DFT results

Cu (Fm-3m), H_i–P_Cu defect pair, separated by 4.01 Å, 1 host atom adjacent to both, 6 Cu around H, 108-site supercell by DFT (r2SCAN) -> displacement of P off the lattice site 0.02 Å